We ran PET-OMat-S (machine-learned potential) on YMoB$_{4}$ [No. 191] and found that its minimum optical phonon frequency ω$_{min}$ at the Γ point (imaginary modes negative) is 167.8 cm-1.
When MgCdHg$_{3}$S$_{5}$ [No. 160] is calculated with DFT (PBEsol), the minimum optical phonon frequency ω$_{min}$ at the Γ point (imaginary modes negative) is 19.89 cm-1.